Computed values

Al4Ni3CoMn8 (P-43m), uniaxial strain ε = +1.6% along [110] / PBEsol (remark: doubtful) / mass per unit volume 7.036 g/cm3 / ⟨d_NN⟩ 2.454 Å / shortest Co–X distance (X in the first shell) 2.445 Å / maximum first-shell bond length around cobalt 2.473 Å / strain averaged over the two transverse directions -0.522 %
Rb2PdH6 (Fm-3m), +1% biaxial strain in the (001) plane / HSE06 / mass per unit volume 2.944 g/cm3 / ⟨d_NN⟩ 1.949 Å / shortest Pd–X distance (X in the first shell) 1.625 Å / maximum first-shell bond length around palladium 1.625 Å / strain component in the direction normal to (001) -0.763 %
BiZnAsO5 (P-1) / HSE06 / mass per unit volume 6.555 g/cm3 / ⟨d_NN⟩ 1.825 Å / unit cell dimension a 5.241 Å / lattice constant b 6.956 Å / unit-cell parameter c 6.919 Å / average distance from the Zn site to its 6 nearest neighbors 2.151 Å
HgCdMg4S6 (P2/m) / HSE06 / mass per unit volume 4.476 g/cm3 / ⟨d_NN⟩ 2.628 Å / unit cell dimension a 6.488 Å / lattice constant b 3.748 Å / unit-cell parameter c 9.195 Å / β angle of the conventional unit cell 90.09 deg